optPBE-vdW predicts that trigonal CoCu2 in #164 has an electronic density of states near the Fermi level (within about 0.2 eV) of 1.110 states/eV per atom, a spin polarisation in the vicinity of the Fermi level of -70.63 % and a maximum atom-resolved spin moment of 1.511 μB.
GFN1-xTB (tight binding) gives tetragonal CdCl4Cu2 in #111 a compression modulus of 21 GPa.
optB88-vdW predicts that tetragonal AlGa2InP4 in #111 (constrained to the InGa2AlAs4 lattice) has a calculated energy gap of 0.43 eV.
HSEsol gives ZrNb4 in C2/m a volume of 18.3 Å3/atom.